Computed values

PbTe (Cm) / r2SCAN+rVV10 / hole mass (at 8° from the normal to the ab plane) 0.26 m_e / hole mass (along b) 0.65 m_e / hole mass (at 8° from a) 2.9 m_e [expt.: PbTe (Fm-3m): hole mass = 0.2 m_e (overall value)]
Li2SrCu2N2 (I41/amd) / r2SCAN meta-GGA / hole mass (in the ab plane) 1.1 m_e
CsC3ON3 (P21/c) / r2SCAN meta-GGA / hole mass (along a) 4.5 m_e / hole mass (normal to the ab plane) 12 m_e
C10H10N2O2S (Cc) / r2SCAN+rVV10 / hole mass (at 8° from [101]) 2.8 m_e / hole mass (along b) 4.2 m_e / hole mass (along [10−1]) 5.2 m_e
CsBe2SbBr8 (R-3) / r2SCAN+rVV10 / hole mass (in the ab plane) 3.5 m_e / hole mass (along c) 2.4 m_e
Li4Mo5O17 (P-1) / r2SCAN meta-GGA / hole mass (at 12° from a) 12 m_e / hole mass (at 13° from c) 47 m_e
CuScW2O8 (P-1) / r2SCAN meta-GGA / hole mass (at 16° from [10−1]) 2.1 m_e / hole mass (along [101]) 3.2 m_e / hole mass (at 13° from the normal to the ac plane) 7.0 m_e
CsRbPuO3 (C2/c) / r2SCAN meta-GGA / hole mass (at 2° from c) 8.6 m_e